Ba2ZrTiTe6 (space group P-3m1) by DFT (PBE) → N(E) within ~0.2 eV of EF 0.449 states/eV per atom
tetragonal AlSnTe2 (space group P4/mmm, #123) by LAK → N(E) within ~0.2 eV of EF 0.385 states/eV per atom, ⟨vF⟩ 6.544 10⁵ m/s
Pd3Cu (space group Cmmm), -0.8% biaxial strain in the (001) plane by DFT (PBEsol) → N(E) within ~0.2 eV of EF 1.107 states/eV per atom, ⟨vF⟩ 3.329 10⁵ m/s, half-trace of the in-plane stress tensor (compression negative) -2.476 GPa
rhombohedral GaSnP2 (space group R-3m, #166), pressure: 7.5 GPa by DFT (PBE) → N(E) within ~0.2 eV of EF 0.277 states/eV per atom, ⟨vF⟩ 10.02 10⁵ m/s
trigonal ReMoS2Te2 (space group P3m1, #156) by optB88-vdW → N(E) within ~0.2 eV of EF 0.525 states/eV per atom
tetragonal RbSr3AsSe2 (space group P4/mmm, #123), (001) plane strained biaxially by -2% by r2SCAN meta-GGA → N(E) within ~0.2 eV of EF 0.180 states/eV per atom, strain energy per atom 7.524 meV/atom, half-trace of the in-plane stress tensor (compression negative) -1.654 GPa
hexagonal MoNbCo6 (space group P-6m2, #187) by WC → N(E) within ~0.2 eV of EF 0.950 states/eV per atom
rhombohedral MnFeO3 (space group R3c, #161), pressure: 6 GPa by PBE+U (remark: doubtful) → N(E) within ~0.2 eV of EF 0.386 states/eV per atom, near-EF spin polarization -14.13 %